Relaxed structures from a DFT study of the reaction OH* + MeSO3H → O3SMe* + H2O (surface group's replacement) on hydroxylated anatase TiO2(001), with 4.7 terminal OH per nm²

They can include metastable forms and reference structures, such as a clean host or a free molecule. Learned potentials proposed many of the starting structures, and made any amorphous part.

A slab (CH14O80STi36), relaxed in r2SCAN+rVV10 with the first 63 atoms held:
132
Lattice="11.3252 0 0 0 11.3252 0 0 0 30" pbc="T T F"
H 8.209 0.358 6
H 1.219 0.565 6.51
H 5.074 3.08 6.616
O 7.602 0.597 6.709
H 11.316 2.146 6.725
O 0.296 0.587 6.818
O 3.492 0.589 6.821
H 3.692 1.567 6.768
H 7.426 2.144 6.76
O 11.254 3.138 6.788
O 4.137 3.077 6.883
O 7.269 3.125 6.881
O 0.017 5.879 7.621
O 3.733 5.895 7.627
O 7.56 5.909 7.598
O 11.28 9.149 7.622
O 3.805 9.166 7.598
O 7.571 9.197 7.658
Ti 11.31 4.165 8.206
Ti 3.755 10.856 8.22
Ti 7.536 10.867 8.233
Ti 3.772 4.221 8.28
Ti 7.527 4.213 8.252
Ti 11.322 10.812 8.269
Ti -0.001 7.499 8.414
Ti 3.772 7.538 8.405
Ti 7.549 7.511 8.417
O 9.453 11.131 8.65
O 5.666 11.151 8.643
O 1.91 3.917 8.657
O 9.411 4.004 8.693
O 5.644 4.198 8.778
O 5.663 7.532 8.775
O 9.434 7.519 8.785
O 1.884 7.566 8.78
O 1.871 10.9 8.752
O 3.765 3.738 10.233
O 7.541 3.722 10.218
O 11.323 3.737 10.187
O 7.551 11.246 10.197
O 11.315 11.25 10.237
O 3.781 11.277 10.204
O 3.774 7.502 10.328
O 7.546 7.479 10.333
O 11.324 7.494 10.337
Ti 1.874 3.714 10.639
Ti 9.431 3.734 10.633
Ti 5.655 11.305 10.639
Ti 9.438 11.298 10.65
Ti 5.659 3.75 10.664
Ti 1.887 7.501 10.727
Ti 5.658 7.518 10.728
Ti 9.437 7.51 10.728
Ti 1.89 11.271 10.658
O 1.876 1.839 11.058
O 5.665 1.846 11.06
O 9.434 1.844 11.06
O 1.883 5.615 11.093
O 5.657 5.632 11.125
O 9.435 5.617 11.103
O 1.894 9.389 11.119
O 5.66 9.404 11.093
O 9.427 9.398 11.096
O 5.603 11.306 12.62
O 9.489 11.297 12.622
O 1.884 3.727 12.675
O 5.591 3.72 12.664
O 9.495 3.715 12.656
O 1.883 7.512 12.673
O 5.718 7.522 12.712
O 9.372 7.508 12.708
O 1.892 11.279 12.652
Ti 1.887 9.407 13.046
Ti 9.379 9.406 13.048
Ti 5.602 1.84 13.072
Ti 9.49 1.842 13.067
Ti 1.892 1.852 13.083
Ti 1.876 5.614 13.095
Ti 5.66 5.58 13.103
Ti 9.426 5.569 13.112
Ti 5.717 9.416 13.051
O 3.787 9.399 13.441
O 11.31 9.374 13.441
O 7.55 9.612 13.437
O 0.019 1.784 13.49
O 3.753 1.803 13.523
O 7.548 1.83 13.459
O 7.535 5.481 13.483
O 11.317 5.645 13.529
O 3.776 5.672 13.511
O 5.644 1.79 15.038
O 9.479 1.759 15.031
O 1.894 5.959 15.011
O 1.886 9.379 15.007
O 5.683 9.533 15.016
O 9.416 9.503 15.018
O 1.868 1.705 15.056
O 5.623 5.603 15.132
O 9.44 5.625 15.101
O 7.522 7.605 15.16
Ti 7.528 1.725 15.347
Ti 3.787 9.437 15.33
Ti 11.309 9.387 15.329
Ti 7.538 5.941 15.436
Ti 0.001 1.418 15.485
Ti 3.756 1.464 15.541
Ti 11.32 6.037 15.506
Ti 3.782 6.068 15.473
Ti 7.551 9.556 15.476
O 7.568 0.016 15.972
O 11.241 7.743 16.093
O 3.88 7.756 16.08
O 0.036 11.085 16.082
O 3.748 11.085 16.115
O 7.659 3.453 16.174
H 8.488 3.546 16.665
O 0.23 5.01 16.939
O 11.3 2.446 17.039
O 3.747 2.454 16.998
H 0.114 4.023 17.025
O 3.439 5.029 16.968
H 3.73 3.447 17.062
H 2.498 5.054 17.216
O 7.551 6.362 17.414
O 7.53 8.858 17.365
H 0.52 2.119 17.765
H 5.152 7.603 18.095
S 7.498 7.626 18.225
C 5.877 7.628 18.908
O 8.482 7.658 19.253
H 5.789 6.744 19.536
H 5.774 8.536 19.498
